Si vacancy near the 4H-SiC/nitrided SiO2 interface, polar faces, 6.4 Å into the 4H-SiC from interface 2, the C face, (000-1), of 4H-SiC against nitrided SiO2, at a site bonded to 4 C, Fermi level at the VBM of 4H-SiC, against Si / hybrid DFT (HSE06) (remark: one site in one model; the defect moves or rebonds away from this site; not checked against measurements) / formation energy (charge +2): 4.09 eV / formation energy (charge +1): 5.43 eV / formation energy (charge 0): 7.47 eV
Ru [P63/mmc], adsorbed atomic S on the (0001) surface, unreconstructed, with the B step (close-packed, with a triangular microfacet), on the vicinal (01-19) surface with terraces 10.5 Å wide on average, between A and B steps in turn, one S per 8.1 Å of step, with S in the terrace's middle, in an fcc hollow, bonded to 3 Ru of the terrace / DFT (PBEsol) (remark: not checked against measurements) / energy relative to its best terrace site: 0.13 eV